DFT results

With r2SCAN meta-GGA, we obtain for AuNb7 in P4/mmm, tetragonal (pressure: 16 GPa) an average DOS within approximately ±0.2 eV of the Fermi level of 0.801 states/eV per atom. Calculations on RhPt in R-3m with vdW-DF3-opt2 yield an average DOS within approximately ±0.2 eV of the Fermi level of 1.667 states/eV per atom and a Fermi velocity averaged over the Fermi surface of 3.856 10⁵ m/s. With HSE06 hybrid DFT, we obtain for NiRh2MgC in P4/mmm, tetragonal (-2.4% biaxial strain parallel to (110), zero out-of-plane strain) an average DOS within approximately ±0.2 eV of the Fermi level of 0.073 states/eV per atom, a strain energy of 22.80 meV atom⁻¹ and a mean in-plane stress (negative in compression) of -13.31 GPa. Calculations on YGe3 in Pm-3m, cubic with WC yield an average DOS within approximately ±0.2 eV of the Fermi level of 0.510 states/eV per atom. With r2SCAN meta-GGA, we obtain for V2Pt3 in I4/mmm an average DOS within approximately ±0.2 eV of the Fermi level of 0.638 states/eV per atom, a G_VRH of 127.8 GPa, an isotropic Young's modulus in the Voigt–Reuss–Hill (VRH) scheme of 329.1 GPa, a stiffness matrix element C11 of 538.7 GPa, a stiffness matrix element C12 of 87.60 GPa and a stiffness matrix element C13 of 163.4 GPa. With mBEEF, we obtain for Al7ZnSr2 in P-4m2, tetragonal an average DOS within approximately ±0.2 eV of the Fermi level of 0.213 states/eV per atom. Calculations on Zr4CN3 in R-3m (+4.5% shear strain between [0001] and [1-100]) with DFT-LDA yield an average DOS within approximately ±0.2 eV of the Fermi level of 0.297 states/eV per atom. With rev-vdW-DF2, we obtain for Cu2Mo in I4/mmm, tetragonal an average DOS within approximately ±0.2 eV of the Fermi level of 0.621 states/eV per atom and a Fermi velocity averaged over the Fermi surface of 5.461 10⁵ m/s.